DFT results

crystal & case & theory & remark & result \\
\hline
baddeleyite (zirconium oxide) & Bi_Zr center, total magnetization (μB): 1 for q = 0, 0 for q = -1 & HSE06 + one-dimensional multiphonon theory & one charge is never the lowest (negative U); the host also self-traps holes; other routes probably dominate; such values missed their lab check badly, and real capture can be far faster & direct NMP hole capture cross section, 300 K, charge state -1 4e-19 cm²; direct NMP hole capture cross section, 150 K, charge state -1 4.2e-19 cm²; direct NMP hole capture cross section, 450 K, charge state -1 6.2e-19 cm²; hole trapping coefficient at 300 K via direct multiphonon emission, trap charge state -1 prior to capture 2.5e-12 cm³/s; activation energy of the hole capture cross section near 300 K for charge state -1 0.02 eV \\
tetragonal (P42/nmc) Hf0.5Zr0.5O2 with Ca on 3.12% of the cation sites and W on 3.12% of the cation sites & stress-free, one quasi-random Hf15Zr15CaWO64 cell & PBEsol & not checked against measurements & average ion-clamped dielectric constant ε∞ 5.38 \\